We ran vdW-DF on a nanosheet of 2H-vanadium disulfide in P6<sub>3</sub>/mmc (1 layer thick) and found that its conduction band minimum below the vacuum level is 5.8 eV.

In experiments on GaSe (phase not stated), the electron affinity is 3.35 eV. When a nanosheet of 2H beta-gallium selenide (1 layer thick) is calculated with r²SCAN+D3(BJ), the conduction band minimum below the vacuum level is 3.5 eV.

We ran PBE+D3(BJ) on a nanosheet of PtPBr in P3m1 (1 layer thick) (remark: doubtful) and found that its conduction band minimum below the vacuum level is 4.4 eV.

We ran HSE06@PBE on the (001) surface of gallium dichloride in Pnna (t<sub>film</sub> = 4.7 Å) and found that its conduction band minimum below the vacuum level is 2.4 eV.

Experiment gives NaCl (rock salt, Fm-3m) an electron affinity of 0.5 eV (single crystal, from lowering of Na work function at Na colloids in NaCl, photoconductivity versus photoemission threshold). We ran PBEsol on the (110) surface of halite (sodium chloride) (t<sub>film</sub> = 4.0 Å) and found that its conduction band minimum below the vacuum level is 2.0 eV.

We ran r²SCAN+D3(BJ) on a nanosheet of tetragonal bismuth oxybromide in P4/nmm (2L) and found that its conduction band minimum below the vacuum level is 4.8 eV.

When a nanosheet of SnGeSb<sub>4</sub>Te<sub>8</sub> in Cm (1 layer thick) is calculated with HSE06@PBE (remark: doubtful), the conduction band minimum below the vacuum level is 4.6 eV.

When the (10-10) surface of AcN in P63mc (7.3 Å film) is calculated with r²SCAN, the conduction band minimum below the vacuum level is 1.6 eV.

In experiments on TiO2 (rutile, P42/mnm), the electron affinity is 4 eV (single crystal, vacuum-reduced n-type, derived using Au work function 4.9 eV, Au Schottky barrier height). When the (001) surface of titanium dioxide-B (t<sub>film</sub> = 12.4 Å) is calculated with PBEsol+U, the conduction band minimum below the vacuum level is 3.9 eV.

When a nanosheet of ZrSnSSe<sub>3</sub> in Cm (1 layer thick) is calculated with r²SCAN+rVV10, the conduction band minimum below the vacuum level is 5.3 eV.

We ran LAK on the (110) surface of double perovskite BYNO (t<sub>film</sub> = 12.0 Å) and found that its conduction band minimum below the vacuum level is 2.8 eV.

When the (100) surface of BaLaGaO<sub>4</sub> in I4mm (t<sub>film</sub> = 6.0 Å) is calculated with PBE0@PBE, the conduction band minimum below the vacuum level is 2.2 eV.

When the (11-20) surface of Sr2F3Cl in R3m (6.3 Å film) is calculated with PBE, the conduction band minimum below the vacuum level is 1.4 eV.

We ran r²SCAN on a nanosheet of Bi<sub>4</sub>Sb<sub>2</sub>STe<sub>8</sub> in C2/m (2L) and found that its conduction band minimum below the vacuum level is 4.4 eV.

We ran PBEsol on the (010) surface of Na<sub>2</sub>ZnSnO<sub>4</sub> in C2/m (t<sub>film</sub> = 4.7 Å) and found that its conduction band minimum below the vacuum level is 3.9 eV.

When the (100) surface of SrCaTi<sub>2</sub>O<sub>6</sub> in I-42m (t<sub>film</sub> = 8.1 Å) is calculated with PBE, the conduction band minimum below the vacuum level is 3.8 eV.

In experiments on SiO2 (phase not stated), the electron affinity is 0.9 eV. We ran PBEsol+D3 on the (001) surface of stishovite (silica) (t<sub>film</sub> = 4.0 Å) and found that its conduction band minimum below the vacuum level is 4.9 eV.

We ran rev-vdW-DF2 on the (100) surface of SrAgSF in P4/nmm (8.1 Å film) and found that its conduction band minimum below the vacuum level is 3.3 eV.

We ran HSE03 on a nanosheet of 3R-MoSSe (1 layer thick) (remark: doubtful) and found that its conduction band minimum below the vacuum level is 3.5 eV.

We ran r²SCAN on the (100) surface of Si<sub>3</sub>C in Pmn2<sub>1</sub> (t<sub>film</sub> = 10.0 Å) and found that its conduction band minimum below the vacuum level is 4.4 eV.

We ran r²SCAN+D4 on a nanosheet of BiSb<sub>3</sub>Se<sub>3</sub>Te<sub>3</sub> in Cm (2L) and found that its conduction band minimum below the vacuum level is 4.7 eV.

We ran PBE on the (11-20) surface of Mg<sub>2</sub>Hg<sub>2</sub>S<sub>3</sub>Se in R3m (t<sub>film</sub> = 6.3 Å) and found that its conduction band minimum below the vacuum level is 4.2 eV.

We ran WC on a (110) surface slab of indium arsenide (~9 Å thick, outermost As replaced by P) and found that its conduction band minimum below the vacuum level is 4.1 eV.

We ran PBE on the (11-20) surface of SnSiGe<sub>2</sub> in R3m (4.2 Å thick hydrogen-passivated film) and found that its conduction band minimum below the vacuum level is 3.2 eV.

When the (001) surface of GeSiO4 in P21 (14.3 Å film) is calculated with HSE06@PBE, the conduction band minimum below the vacuum level is 4.8 eV.

When the (010) surface of AlBN<sub>2</sub> in Pmc2<sub>1</sub> (t<sub>film</sub> = 10.1 Å) is calculated with PBEsol, the conduction band minimum below the vacuum level is 3.1 eV.

We ran HSE06 on a nanosheet of matlockite-type SrFI (1 layer thick) and found that its conduction band minimum below the vacuum level is 1.8 eV.

When the (10-10) surface of wurtzite aluminum phosphide in P6<sub>3</sub>mc (t<sub>film</sub> = 13.4 Å) is calculated with r²SCAN, the conduction band minimum below the vacuum level is 3.8 eV.

When a sheet of InOCl in Pmmn (2 layers) is calculated with PBEsol+D3, the conduction band minimum below the vacuum level is 5.2 eV.

When a nanosheet of InGaSSe in R3m (3L) is calculated with rSCAN (remark: doubtful), the conduction band minimum below the vacuum level is 4.6 eV.

Experimentally, Ta2O5 (phase not stated) has an electron affinity of 3.2 eV. When the (010) surface of tantalum pentoxide in Cmmm (t<sub>film</sub> = 19.5 Å) is calculated with LDA, the conduction band minimum below the vacuum level is 5.1 eV.

When the (010) surface of Al<sub>3</sub>PAsSb in Cm (t<sub>film</sub> = 8.2 Å) is calculated with PBEsol, the conduction band minimum below the vacuum level is 4.4 eV.